[PBEsol ΔSCF on r2SCAN+rVV10 geometries] bare monoclinic HfO2(001), surface Hf atom (bonded to 5 O and H, and to Si of the adsorbate; 0.9 Å below the adsorbate-free surface's top heavy atom) beside intact adsorbed SiHMe3, coverage 0.95 per nm² (remark: its lab check passed, but had no case like this; the surface is metastable, as it has a lower form; its calibration, in a metal, may not carry over; at best metastable, as a reacted form is lower; less sure for a transition metal in a compound): Hf 4f7/2 core-level binding energy (CLBE, from the surface's pre-adsorption vacuum level, aligned to one measured peak) = 21.76 eV